First-principles data

Calculations on substitutional vanadium on the zinc site in La2ZnPdO6 in P21/c with r2SCAN with HSE06 band edges (remark: further charges may be stable) yield a no. of unpaired electrons for defect charge +3 of 0.00, a no. of unpaired electrons for defect charge +2 of 1 and a no. of unpaired electrons for defect charge +1 of 2.